First-principles data

Q: What does PBEsol give for TaW₂MoC₄ (No. 25)?
A: The Debye temperature Θ_D from the average sound velocity is 628.3 K.